Compound	System	Theory	Remark	¹⁷O NMR quadrupolar coupling parameter C_Q [MHz]
amorphous InGaZnO4 cooled from the melt at 3 K/ps	O atom (bonded to 1 In and 3 Zn; 3.44 Å from the defect) at interstitial H (charge -1; as a hydroxyl; nearest metals Ga at 2.4 Å, In at 2.4 Å, Zn at 2.4 Å, In at 2.7 Å and Ga at 3.4 Å)	LAK on r2SCAN geometries	such values missed their lab check; a learned potential made the glass; metals trap two of the electrons, and in HSE06 such forms are almost never as stable as charge +1; includes a lasting rearrangement of the glass	2.14